Calculated properties

amorphous phase of InGaZnO4 (270 K/ps quench), O atom (of a hydroxyl; neighbours Ga at 1.93 Å (which has 4 O), In at 2.35 Å (6 O); H at 0.975 Å; 0.97 Å from the defect) at interstitial H (charge +1; as a hydroxyl; nearest metals Ga at 2.4 Å, In at 2.6 Å, In at 2.8 Å, Zn at 2.9 Å and Ga at 3.1 Å) | r²SCAN (remark: such values missed their lab check; a learned potential made the glass) | ¹⁷O NMR quadrupolar coupling parameter C_Q: -6.08 MHz | EFG asymmetry parameter η: 0.49